First-principles data

## Ti2Pd2Sn in Cmcm
r2SCAN results
net moment: 0.42 μB/atom

## HfTi3Bi3 in R-3
r2SCAN results
resistivity times mean free path along worst axis: 56.6 ×10⁻¹⁶ Ω m²
spin polarisation of current: 13 %

## MgV2O2(BO3) in Pbam
r2SCAN+U results
gap slope with pressure: 3.7 meV/GPa
calculated gap slope with log volume: -0.65 eV
calculated least direct gap slope with log volume: -0.76 eV
log moment slope with log volume: 0.28
hydrostatic bulk modulus: 175 GPa

## FrLu3F10 in P3m1
r2SCAN results
nearest neighbours (Lu–F): 2.14 Å
nearest neighbours (Fr–F): 3.12 Å

## Fe5Co2 in R-3m
r2SCAN results
elastic constant (C11): 372 GPa
elastic constant (C12): 125 GPa
elastic constant (C13): 108 GPa
elastic constant (C33): 342 GPa
elastic constant (C44): 99.1 GPa
elastic constant (C14): 33.5 GPa

## CaSn2O4 in Imma
r2SCAN results
elastic constant (C44): 1.4 GPa
elastic constant (C55): 35.6 GPa
elastic constant (C66): 24.6 GPa

## CuZnSn in F-43m
r2SCAN results
mean Bader basin volume (Cu): 15.3 Å³
mean Bader basin volume (Zn): 15.5 Å³
mean Bader basin volume (Sn): 23.2 Å³

## C12H7F4I2NO in P-1
r2SCAN+rVV10 results
field gradient Vzz (O): 26.0 ×10²¹ V/m²
field gradient's asymmetry (O): 0.38
quadrupole coupling size (O): 16.1 MHz
highest NQR line (O): 4.70 MHz
field gradient Vzz (N): 3.93 ×10²¹ V/m²
field gradient's asymmetry (N): 0.16

## 6H-CdI2 in P-3m1
r2SCAN+rVV10 shifted to the HSE06 gap results
refractive index at 589 nm (across c): 2.35
refractive index at 589 nm (along c): 2.31
measured: CdI2 (phase not stated): refractive index = 2.7 (at 600 nm)

## Ba2AgNi3F12 in C2/m
r2SCAN+U results
hole mass (at 12° from the normal to the bc plane): 3.4 m_e
hole mass (at 12° from c): 12 m_e
hole mass (along b): 13 m_e

## beta-DyAl3 in R-3m
r2SCAN results
interband ε2 (3 eV): 22
interband ε2 (5 eV): 7.8

## V3Mo(PO4)6 in P1
HSE06 results
calculated band gap: 0.73 eV

## C16H15FN2O4 in P-1
r2SCAN+rVV10 results
electron mass (at 9° from [011]): 15 m_e

## PtBr2Cl2 in Cmmm
r2SCAN+rVV10 results
nearest neighbours (Pt–Cl): 2.33 Å
nearest neighbours (Pt–Br): 2.49 Å

## CrSnSe3 in R-3
r2SCAN results
elastic constant (C11): 103 GPa
elastic constant (C12): 48.7 GPa
elastic constant (C13): 45.7 GPa
elastic constant (C33): 89.0 GPa
elastic constant (C44): 27.8 GPa
elastic constant (C14): -3.0 GPa

## KPuSnCl6 in P4_2nm
r2SCAN+U results
magnetisation: 0.20 T